First-principles data

When Sr2AgAl (P4/mmm) is calculated with MACE-MPA-0 (machine-learned potential), the shear modulus (Hill average) is 17.84 GPa, the Young's modulus (Hill average) is 43.80 GPa, the elastic constant C11 is 45.26 GPa, the elastic constant C12 is 13.45 GPa, the elastic constant C13 is 20.50 GPa and the elastic constant C33 is 41.97 GPa.
We ran DFT (PBEsol) on SrCaNCl (R3m) and found that its shear modulus (Hill average) is 35.70 GPa, its Young's modulus (Hill average) is 88.89 GPa, its elastic constant C11 is 113.9 GPa, its elastic constant C12 is 35.34 GPa and its elastic constant C13 is 30.55 GPa.
When Rb2AuH5 (I4mm) is calculated with DFT (PBEsol), the shear modulus (Hill average) is 6.61 GPa, the Young's modulus (Hill average) is 16.98 GPa, the elastic constant C11 is 21.01 GPa, the elastic constant C12 is 9.04 GPa and the elastic constant C13 is 9.33 GPa.
We ran PET-MAD-S 1.6 (machine-learned potential) on HfPd2Zn (P6_3/mmc) and found that its shear modulus (Hill average) is 52.37 GPa, its Young's modulus (Hill average) is 140.8 GPa, its elastic constant C11 is 233.6 GPa, its elastic constant C12 is 122.4 GPa, its elastic constant C13 is 97.21 GPa and its elastic constant C33 is 254.5 GPa.
When CdB2ZrS3O3 (P1) is calculated with MACE-MPA-0 (machine-learned potential), the shear modulus (Hill average) is 18.30 GPa, the Young's modulus (Hill average) is 46.58 GPa, the Poisson's ratio (Hill average) is 0.273, the longitudinal speed of sound in a polycrystal is 4.086 km/s, the transverse speed of sound in a polycrystal is 2.283 km/s and the elastic Debye temperature is 291.6 K.
We ran SevenNet-l3i5 (machine-learned potential) on AgZnAsS4 (I-4) and found that its shear modulus (Hill average) is 14.54 GPa, its Young's modulus (Hill average) is 37.14 GPa, its elastic constant C11 is 42.74 GPa, its elastic constant C12 is 21.54 GPa, its elastic constant C13 is 21.28 GPa and its elastic constant C33 is 37.19 GPa.
When Mo2Cr3Fe (R-3m) is calculated with PET-OMat-S (machine-learned potential), the shear modulus (Hill average) is 69.36 GPa, the Young's modulus (Hill average) is 188.3 GPa, the elastic constant C11 is 329.8 GPa, the elastic constant C12 is 175.0 GPa, the elastic constant C13 is 162.2 GPa and the elastic constant C33 is 323.0 GPa.
When Ca6SnO8 (Fm-3m) is calculated with PET-OMAD-S (machine-learned potential), the shear modulus (Hill average) is 68.01 GPa, the Young's modulus (Hill average) is 167.5 GPa, the elastic constant C11 is 196.7 GPa, the elastic constant C12 is 57.74 GPa, the elastic constant C44 is 67.04 GPa and the Poisson's ratio (Hill average) is 0.232.
When NaMgSb (F-43m) is calculated with PET-OMat-S (machine-learned potential), the shear modulus (Hill average) is 17.78 GPa, the Young's modulus (Hill average) is 44.81 GPa, the elastic constant C11 is 56.54 GPa, the elastic constant C12 is 18.42 GPa, the elastic constant C44 is 16.97 GPa and the Poisson's ratio (Hill average) is 0.260.
When Na4Zr2Se3S3 (Cm) is calculated with PET-OMat-S+D3(BJ) (machine-learned potential), the shear modulus (Hill average) is 16.83 GPa, the Young's modulus (Hill average) is 44.35 GPa, the Poisson's ratio (Hill average) is 0.317, the longitudinal speed of sound in a polycrystal is 4.124 km/s, the transverse speed of sound in a polycrystal is 2.134 km/s and the elastic Debye temperature is 251.0 K.
We ran PET-OMat-S+D3(BJ) (machine-learned potential) on In2Al3P4As (Imm2) and found that its shear modulus (Hill average) is 38.49 GPa, its Young's modulus (Hill average) is 98.66 GPa, its Poisson's ratio (Hill average) is 0.282, its Vickers hardness (empirical estimate) is 5.812 GPa, its longitudinal speed of sound in a polycrystal is 5.819 km/s and its transverse speed of sound in a polycrystal is 3.208 km/s.
We ran MACE-MPA-0 (machine-learned potential) on Fe3PtMn2 (Cmmm) and found that its shear modulus (Hill average) is 87.46 GPa, its Young's modulus (Hill average) is 211.2 GPa, its Poisson's ratio (Hill average) is 0.207, its longitudinal speed of sound in a polycrystal is 4.737 km/s, its transverse speed of sound in a polycrystal is 2.879 km/s and its elastic Debye temperature is 409.2 K.